Calculated properties

- NH2 adsorbed on hydroxylated α-Al2O3(1-102), with 4.1 terminal OH and 4.1 bridging OH per nm², coverage 0.82 per nm², intact: HSE06-D3//r2SCAN+rVV10 (remark: not checked against measurements) adsorption energy (negative if bound) -1.65 eV